Simulation summary

CuAu-ordered Ga₂AsP, biaxially strained by -3% in the (001) plane; PBE+D3(BJ); volume 20.9 Å3/atom